CaNi2F6 (No. 162); HSE06; theoretical Eg: 6.37 eV
Cu2Se3 (Fdd2); HSE06; theoretical Eg: 0.00 eV
Cu4(NH3)(CN2)2 (No. 186); HSE06; theoretical Eg: 3.10 eV
SrGaGeH (No. 156); HSE06; theoretical Eg: 1.04 eV
TaNb3S8 (No. 166); HSE06; theoretical Eg: 0.00 eV
Y3IrPdAgIn3 (No. 174); r²SCAN; theoretical Eg: 0.00 eV
SrGd2Co2O7 (No. 4); r2SCAN+U; theoretical Eg: 0.57 eV
(H3O)2KAlF6 (No. 205); HSE06; theoretical Eg: 9.35 eV